Computed values

When an O atom (bonded to 1 In, 1 Ga and 1 Zn; 3.04 Å from the defect) at interstitial H (charge -1; as a hydroxyl; nearest metals Zn at 2.5 Å, In at 2.5 Å, In at 2.7 Å, Zn at 2.7 Å and Zn at 2.8 Å) in melt-quenched amorphous InGaZnO4 (quench rate 270 K/ps) is calculated with HSE06 on r2SCAN geometries (remark: such values missed their lab check; a learned potential made the glass; the structure isn't a minimum in HSE06; it may ionize in a larger cell; metals trap two of the electrons, and in HSE06 such forms are almost never as stable as charge +1; includes a lasting rearrangement of the glass), the ¹⁷O QCC (C_Q) is 5.12 MHz.